A (110) slab of chalcopyrite CdSiSb2 (4.5 Å film) was studied in HISS, where its E_vac − E_VBM equals 5.5 eV.
Within vdW-DF3-opt2, a (100) slab of cuprous oxide in No. 63 (7.4 Å film) is found to have an E_vac − E_VBM of 5.6 eV. When Cu2O (Pn-3m) is measured, the ionisation energy is 5.4 eV.